N12-SX gives the (100) surface of In3Al2PAs4 [Imm2] (4.1 Å film) a VBM depth below vacuum of 5.56 eV.

HSE predicts that a sheet of MnPt3O8 has a VBM depth below vacuum of 8.58 eV.

HSEsol gives the (010) surface plane of MgHgZnTe3 [Cm, No. 8] (6.7 Å film) a VBM depth below vacuum of 5.80 eV.

r2SCAN+D4 predicts that the (100) surface plane of CdZn2SSe2 [I-4m2, No. 119] (6.0 Å film) has a VBM depth below vacuum of 5.78 eV.

HSE gives the (100) surface plane of CdHg4S2Se3 [I-4m2, No. 119] (8.5 Å film) a VBM depth below vacuum of 5.93 eV.

HLE17 gives the (100) surface plane of InGa2As2Sb [Imm2, No. 44] (4.2 Å film) a VBM depth below vacuum of 6.21 eV.

DFT-LDA gives the (001) surface plane of Cs2HgF4 [I4/mmm, No. 139] (21.4 Å film) a VBM depth below vacuum of 5.21 eV.

DFT-LDA predicts that the (010) surface plane of strontium disulfide (SrS2) [C2/c, No. 15] (11.2 Å film) has a VBM depth below vacuum of 4.43 eV.